{"compound": "gas-phase oxidative addition Ir(acac)(CO)2 + N2H4 → Ir(acac)(NH2)2(CO)2", "system": "acac: acetylacetonate", "method": "ωB97X-D3(BJ)", "Hirshfeld stockholder charge of the first reactant's iridium atom [e]": 0.09, "second-reactant N-N bond length for the bond that reacts [Å]": 1.42, "second-reactant N–N Mayer bond order for the bond that reacts": 1.08, "Hirshfeld charge of the reacting N atom in the second reactant [e]": -0.23}
{"compound": "reaction Ti(CH3NCH2)(N(CH3)2)* → Ti(N(CH3)2)* + CH3NCH2* on Al-terminated γ-TiAl(110)", "method": "RPBE//rev-vdW-DF2", "remark": "may include the slab's own magnetism", "forward barrier Ea,fwd, referenced to the adsorbed reactant [eV]": 1.77}
{"compound": "reaction Ru(dmbd)(CO)* → Ru(dmbd)* + CO* on Ru(10-11)", "system": "dmbd: 2,3-dimethylbutadiene", "method": "harmonic transition-state theory on rev-vdW-DF2", "remark": "this method missed its lab check on barriers", "log10 of the forward rate constant in s⁻¹ at 200 °C": 9.4, "log10 of the forward rate constant in s⁻¹ at 300 °C": 10.1, "log10 of the forward rate constant in s⁻¹ at 400 °C": 10.7, "common logarithm of the rate constant of the back reaction in s⁻¹ per site, at 300 °C and unit coverages": 10.2}
{"compound": "bare Ru(0001) versus methylated amorphous SiO2 (a model of SiOCH), with 2.8 Si-CH3 and 1.4 OH per nm²", "system": "initial uptake of bis(ethylcyclopentadienyl)ruthenium after the inhibitor 1-hexyne (100 Pa; a full layer wherever it stays), precursor at 10 Pa", "method": "transition-state theory on optB88-vdW//r2SCAN+rVV10 (no better than guessing on published processes)", "remark": "r2SCAN+rVV10 missed its lab check on sticking probabilities; first steps on ideal surfaces, not a film's selectivity; one patch of a glass that a learned potential made; the limits are for a further step that takes 1 s or no time; the slab may have a lower form; this approach missed its lab check on selectivity; uptake on Ru(0001) is rough; uptake on SiOCH may be too high", "lower bound on log10(r_uptake on Ru(0001) / r_uptake on SiOCH) at 150 °C": -43.2, "upper estimate of log10 of the uptake rate on Ru(0001) relative to SiOCH at 150 °C": -39.5}
{"compound": "amorphous SiO2 with 4.1 OH per nm², carrying the product of O-H* + Ru(dmpd)2 → O-Ru(dmpd)* + Hdmpd", "system": "H2 adsorbed, 1.45 nm² cell", "method": "r2SCAN+rVV10", "remark": "not checked against measurements; one patch of a glass that a learned potential made; the precursor's own reaction is doubtful; the slab has a lower form", "molecular adsorption energy, E(surface + molecule) − E(surface) − E(molecule) [eV]": -0.60}
{"compound": "trinickel silicide", "space_group": "Pm-3m", "system": "silicon vacancy", "method": "DFT (r2SCAN)", "relaxation volume in a 128-site supercell [Å³]": -2.5}
{"compound": "aqueous cleavage of the Si-C bond of Si(OH)3-CH2OH (a cluster model of a low-k film, as made or after a plasma) by F⁻", "system": "3 further explicit waters, etchant at 1 mol/L, associative path", "method": "LC-ωPBE-D3(BJ)/SMD//B3LYP-D4", "remark": "this method missed its lab check", "ΔGRC relative to isolated reactants (T = 25 °C) [kJ mol⁻¹]": 18.6, "ΔG‡(TS1) vs. separated reactants (Si–F formation, 25 °C) [kJ mol⁻¹]": 45.7, "Gibbs free energy of the intermediate (adduct) relative to the separated reactants at 25 °C [kJ mol⁻¹]": 32.2, "free energy of the second transition state (Si–C bond breaking and hydrogen transfer) relative to the isolated reactants at 25 °C [kJ mol⁻¹]": 157.6, "relative Gibbs energy of the post-reaction complex (25 °C, separated reactants as zero) [kJ mol⁻¹]": -75.0}
{"compound": "sublimation 1/2 Al2(NEt2)2(tBu)2Cl2(s) → AlC8ClH19N(g)", "system": "molecular crystal, space group P-1, 1 formula unit per primitive cell, hypothetical packing copied from the Ga analogue", "method": "rev-vdW-DF2", "remark": "this method missed its lab check on differences between like compounds; probably too high, as the crystal has no thermal expansion or disorder", "S_gas − S_solid at 298 K and 1 bar [J/(mol K)]": 259}